Calculated properties

## PdPtNi2Ge2Si2 in #6
revTPSS results
remark: doubtful: it includes the strain energy of another functional's geometry
mixing enthalpy with respect to Pmn21 PdNiGeSi and Pmn21 PtNiGeSi: 0.056 meV atom⁻¹